RPBE//r²SCAN+rVV10 run on Si(111) with one H on each top Si atom, etch step (*Si)GeI3 + I2(g) → *SiI + GeI4(g) (I2 breaking the last Ge-Si back bond), 1.15 nm² cell (remark: not checked against measurements; crowded by its periodic images) finished: adsorption energy of the unreacted molecule (negative = exothermic) = 0.14 eV
ωB97M-V//r²SCAN+rVV10 run on hydroxylated low-cristobalite SiO₂(101) with 4.9 non-geminal silanols per nm², etch step (*O)2SiF2 + H2O(g) → (*O)SiF2(OH) + *OH (H2O breaking the Si-O back bond; once the site has reacted with 1 HF), 1.63 nm² cell (remark: not checked against measurements) finished: adsorption energy of the unreacted molecule (negative = exothermic) = -0.65 eV, energy of the product relative to the separated reactants = -0.16 eV, E_rxn at the lowest-energy site found, separated reactants → product = -0.25 eV